DFT results

r2SCAN run on Hg2GeSiP4 (I-4) finished: volume = 22 Å^3/atom
PBEsol run on beta-Mn-type Ag2Pd3S(001) surface, 5.4 Å film finished: surface formation energy = 1.2 J/m2
r2SCAN run on TiZrO4 (I-4m2) finished: volume = 13 Å^3/atom
HSE06 run on GaInAg2Y4(11-20) surface (R-3m), 5.1 Å film finished: E_vac − EF = 3.5 eV
LDA run on CaO, Sb_Ca, 1 in 16 (remark: doubtful: it includes the strain energy of another functional's geometry) finished: ΔE_sub = 7.1 eV
MGGAC run on Cr2NbHf2C5 (R3m) finished: electronic density of states near the Fermi level (within about 0.4 eV) = 0.267 states/eV per atom, spin polarization P close to the Fermi level = 37.98 %, maximum atom-resolved spin moment = 2.393 Bohr magnetons
r2SCAN+SOC run on MoSi2-type AlAu2(101) surface, 15.6 Å film finished: surface formation energy = 1.3 J/m2
HSE06 run on In11Sr3 (C2/m), Pb_In (10-fold site), 1 in 22 finished: electronic density of states near the Fermi level (within about 0.4 eV) = 0.341 states/eV per atom
HSE06 run on Ga4ZnBa2Ge3 (P-4m2), neutral Ge_Ga (site 3 of 3), 30-atom cell, from the pure elements (remark: doubtful: it includes the strain energy of another functional's geometry) finished: energy of formation = 0.3 eV
PBEsol run on In4Ti5 (I4/mmm) finished: heat of formation = -0.2 eV per atom
HISS run on YSr2SbO6(11-20) surface (R-3), 5.9 Å film finished: CBM depth below vacuum = 2.1 eV
HSE06 run on K2NiF4 (I4/mmm) (remark: not the ground state) finished: computed VBM–CBM gap = 5.4 eV
HSE06 run on MnTa3Mg4N8 (R-3m), P_N (next to 3 Mg and 3 Ta), 1 in 16 finished: electronic density of states near the Fermi level (within about 0.4 eV) = 0.143 states/eV per atom, spin polarization P close to the Fermi level = -1.69 %, total spin magnetic moment of the cell = 9.477 Bohr magnetons, maximum atom-resolved spin moment = 4.308 Bohr magnetons
PBEsol run on Ba2YbNbO6 (Fm-3m), F substituting for O, 1 in 18 finished: ΔE_sub = 0.3 eV
PBEsol run on PdNa2H4(101) surface (I4/mmm), 12.3 Å film finished: surface formation energy = 0.2 J/m2
rev-vdW-DF2 run on W3Cr3B8 (P-1) finished: electronic density of states near the Fermi level (within about 0.4 eV) = 0.545 states/eV per atom, spin polarization P close to the Fermi level = 1.59 %, maximum atom-resolved spin moment = 0.356 Bohr magnetons